[r2SCAN meta-GGA] Zr2NiAu (Pmc21): E_form = -0.49 eV/atom
[r2SCAN meta-GGA] PbCo₂Mn (No. 225), +1.5% uniaxial strain along [001]: average DOS within approximately ±0.2 eV of the Fermi level = 0.672 states/eV per atom, average vF = 3.862 10⁵ m/s, near-EF spin polarization = -27.66 %, largest local magnetic moment (spin contribution) = 3.598 μ_B, E_strained − E_unstrained = 1.174 meV atom⁻¹, σ (uniaxial, tension positive) = 1.748 GPa
[r2SCAN meta-GGA] InZnPd₄Sc₂ (No. 166): volume = 16.7 Å³ per atom
[PET-OMAD-S (machine-learned potential)] Al₃Ru₄Ta (No. 123): wavenumber of the lowest-lying optical phonon at the Brillouin zone centre (negative if imaginary) = 129.6 cm^-1
[RPA@r2SCAN] NbTaMn (No. 156) (remark: doubtful: it includes the strain energy of another functional's geometry): E_form = 0.02 eV/atom
[BEEF-vdW] ordered Ge₀.₅Si₀.₅O₂ (No. 109), +3% biaxial strain in the (001) plane: volume = 9.3 Å³ per atom
[r2SCAN meta-GGA] Hf₃MgN₄ (No. 139), +0.75% uniaxial strain along [001]: average DOS within approximately ±0.2 eV of the Fermi level = 0.191 states/eV per atom, E_strained − E_unstrained = 0.831 meV atom⁻¹, σ (uniaxial, tension positive) = 3.455 GPa
[MACE-MPA-0 (machine-learned potential)] BiYBa₂O₂Te₃ (No. 8): E_form = -1.86 eV/atom
[EAM (force field)] W₇Ta (No. 123) (remark: without LO-TO splitting): maximum zone-center phonon frequency (no LO-TO splitting) = 229 cm^-1
[DFT-LDA] PtS₂ (platinum disulfide) (No. 58): average DOS within approximately ±0.2 eV of the Fermi level = 0.459 states/eV per atom
[DFT-LDA] Br₃F (No. 36): wavenumber of the lowest-lying optical phonon at the Brillouin zone centre (negative if imaginary) = 10.99 cm^-1
[r2SCAN+rVV10] TlCr (No. 227): E_form = 0.49 eV/atom
[PET-OMat-S (machine-learned potential)] GaNi₈Ge₂ (No. 71) (remark: without LO-TO splitting): maximum zone-center phonon frequency (no LO-TO splitting) = 285 cm^-1
[MACE-MPA-0 (machine-learned potential)] Ni₅CoFeMn (No. 38): wavenumber of the lowest-lying optical phonon at the Brillouin zone centre (negative if imaginary) = 143.4 cm^-1
[PET-OMAD-S (machine-learned potential)] Mg4ZnSeTe4 (I-4m2), on the lattice of Cd4ZnSeTe4: G_VRH = 13.20 GPa, aggregate Young's modulus Y (VRH) = 35.14 GPa, second-order elastic constant C11 = 56.53 GPa, second-order elastic constant C12 = 18.16 GPa, second-order elastic constant C13 = 29.10 GPa, second-order elastic constant C33 = 46.67 GPa
[DFT-LDA] Y3MnAl3Pb2 (P-62m): average DOS within approximately ±0.2 eV of the Fermi level = 0.722 states/eV per atom, near-EF spin polarization = -63.58 %, largest local magnetic moment (spin contribution) = 1.877 μ_B
[DFT-LDA] SiGeSb₂Se₆ (No. 148), R-3 order with 0% unlike pairs (remark: doubtful: it includes the strain energy of another functional's geometry): relative energy vs. R3 ordering = 1.917 meV atom⁻¹
[r2SCAN meta-GGA] Sc2Cu6Ge (C2/m): distance from scandium to the closest atom in its first coordination shell = 2.741 angstrom, distance from scandium to the furthest atom in its first coordination sphere = 3.431 angstrom
[HSE06 hybrid DFT] ordered K₀.₂Na₀.₈Cl (No. 71): mass density = 2.084 g/cc, average nearest-neighbor distance = 2.830 angstrom, cell parameter a = 4.069 angstrom, lattice parameter b = 5.879 angstrom, lattice parameter c = 20.54 angstrom, Cl-site bond length averaged over the 6 nearest neighbours = 2.909 angstrom
[r2SCAN meta-GGA] Zn₄S₂SeTe (No. 6): E_form = -0.79 eV/atom
[DFT (PBEsol)] Bi2Sn3Sb6 (R3m), at 1 GPa: volume = 29.2 Å³ per atom
[SevenNet-0 (machine-learned potential)] BiHfMg₂O₆ (No. 146) (remark: without LO-TO splitting): maximum zone-center phonon frequency (no LO-TO splitting) = 616 cm^-1
[rSCAN] Pb₅Ba₃O₈ (No. 107): E_form = -1.85 eV/atom
[DFT (PBEsol)] Y5OSe4 (I4/m): average DOS within approximately ±0.2 eV of the Fermi level = 0.523 states/eV per atom